According to DD-PBE0 on HSE06 geometries, Hf on Zr's site next to N on O's site in monoclinic ZrO2 (space group P21/c) (charge 0, spin 1/2, on the O site with 3 Zr at a mean 2.09 Å, about C1 symmetry, nucleus: O with 3 Zr at 2.05 to 2.15 Å, 2.83 Å from the atom with the most spin) (remark: this charge is never the stable one; the sign means little, as η is near 1) has a ¹⁷O quadrupole coupling constant of -0.46 MHz. At the r²SCAN on HSE06 geometries level, a platinum dopant on a hafnium site (Pt(Hf)) in ordered Hf0.5Zr0.5O2 (space group Pc, #7) (polar orthorhombic phase, Hf and Zr in alternate (001) planes, charge -1, spin 1/2, about C1 symmetry, nucleus: O with 1 Pt at 2.07 Å, 2 Zr at 2.18 to 2.27 Å and 1 Hf at 2.26 Å, 2.07 Å from the atom with the most spin) shows a ¹⁷O quadrupole coupling constant of -4.44 MHz and a net spin within the atom's Voronoi cell of 0.011 electrons. At the r²SCAN on HSE06 geometries level, N on O's site next to Y on Al's site in alpha-Al2O3 (space group R-3c) (charge 0, spin 1/2, about C1 symmetry, nucleus: O with 4 Al at 1.86 to 1.97 Å, 2.62 Å from the atom with the most spin) shows a ¹⁷O quadrupole coupling constant of 2.21 MHz and a net spin within the atom's Voronoi cell of 0.037 electrons. At the r²SCAN on HSE06 geometries level, a manganese dopant on a tin site (Mn(Sn)) in tetragonal rutile SnO2 (charge 0, spin 3/2, about D2h symmetry, nucleus: O with 3 Sn at 2.06 to 2.08 Å, 4.62 Å from the atom with the most spin, mean of 2 alike) shows a ¹⁷O quadrupole coupling constant of 6.58 MHz and a net spin within the atom's Voronoi cell of -0.004 electrons. According to r²SCAN on HSE06 geometries, Ta on Hf's site next to interstitial H in HfO2 (space group Pca21) (charge -1, spin 1/2, about C1 symmetry, nucleus: O with 2 Hf at 2.05 to 2.11 Å, 1 Ta at 2.06 Å and 1 H at 2.28 Å, 2.06 Å from the atom with the most spin) (remark: the electron may be partly the host's own) has a ¹⁷O quadrupole coupling constant of 2.64 MHz and a net spin within the atom's Voronoi cell of 0.054 electrons. At the r²SCAN on HSE06 geometries level, the yttrium–hydrogen complex (Y(Zr)–H(i)) in zircon-type ZrSiO4 (charge -1, spin 1/2, about C1 symmetry, nucleus: O with 1 Si at 1.61 Å and 2 Zr at 2.16 to 2.20 Å, 2.16 Å from the atom with the most spin) (remark: this charge is never the stable one; the sign means little, as η is near 1) shows a ¹⁷O quadrupole coupling constant of -2.57 MHz. According to r²SCAN on HSE06 geometries, the oxygen–oxygen complex (O(i)–O(i)) in hexagonal La2O3 (charge -1, spin 1/2, about C1 symmetry, nucleus: O with 1 O at 1.44 Å and 4 La at 2.47 to 3.11 Å, part of the defect, 5.64 Å from the atom with the most spin) (remark: this charge is never the stable one) has a ¹⁷O quadrupole coupling constant of -17.7 MHz and a net spin within the atom's Voronoi cell of 0.000 electrons. According to r²SCAN on HSE06 geometries, interstitial Ir in alpha-quartz SiO2 (space group P3221) (charge +2, spin 1/2, about C1 symmetry, nucleus: O with 2 Si at 1.68 Å and 1 Ir at 2.01 Å, 2.01 Å from the atom with the most spin) has a ¹⁷O quadrupole coupling constant of 6.51 MHz and a net spin within the atom's Voronoi cell of 0.018 electrons. According to r²SCAN on HSE06 geometries, the boron–fluorine complex (B(Si)–F(O)) in zircon-type HfSiO4 (charge -1, spin 1/2, about Cs symmetry, nucleus: O with 1 B at 1.46 Å and 2 Hf at 2.09 to 2.21 Å, 1.46 Å from the atom with the most spin, mean of 2 alike) (remark: this charge is never the stable one) has a ¹⁷O quadrupole coupling constant of -3.77 MHz and a net spin within the atom's Voronoi cell of 0.039 electrons. According to r²SCAN on HSE06 geometries, the gallium–nitrogen complex (Ga(Zn)–N(O)) in wurtzite ZnO (space group P6_3mc, #186) (charge +1, spin 1/2, about Cs symmetry, nucleus: O with 4 Zn at 1.94 to 2.03 Å, 3.16 Å from the atom with the most spin) has a ¹⁷O quadrupole coupling constant of -0.98 MHz and a net spin within the atom's Voronoi cell of 0.057 electrons. At the r²SCAN on HSE06 geometries level, the lithium–vacancy complex (Li(Mg)–V(Mg)) in B1 MgO (charge -1, spin 1, about C2v symmetry, nucleus: O with 5 Mg at 1.99 to 2.06 Å, 3.04 Å from the atom with the most spin, mean of 2 alike) shows a ¹⁷O quadrupole coupling constant of 1.06 MHz and a net spin within the atom's Voronoi cell of 0.033 electrons. At the r²SCAN on HSE06 geometries level, a nickel dopant on an yttrium site (Ni(Y)) in bixbyite Y2O3 (charge 0, spin 1/2, on the Y site with 6 O at a mean 2.28 Å, about Ci symmetry, nucleus: O with 1 Ni at 2.00 Å and 3 Y at 2.34 to 2.35 Å, 2.0 Å from the atom with the most spin, mean of 2 alike) shows a ¹⁷O quadrupole coupling constant of -5.98 MHz and a net spin within the atom's Voronoi cell of -0.043 electrons.